DFT results

compound & theory & remark & refractive index n at λ = 1550 nm \\
\hline
amorphous Si$_{24}$Te$_{76}$ (at.%) & r2SCAN with HSE06's shift & a learned potential made the glass & 3.350 \\